With PBEsol ΔSCF on r2SCAN+rVV10 geometries, we obtain for a surface Ga atom (bonded to 4 O, and to C of the adsorbate; 0.9 Å below the adsorbate-free surface's top heavy atom) beside intact adsorbed InCp on amorphous InGaZnO4 with 6.9 OH per nm² (coverage 0.86 per nm²) (remark: its lab check passed, but had no case like this; one small patch, and a learned potential made the glass; the surface is metastable, as it has a lower form; partly dissociated, with a bond stretched by over 18%) a gallium 2p3/2 core-electron binding energy shift (ΔCEBE) from the same level in the substrate of 0.12 eV.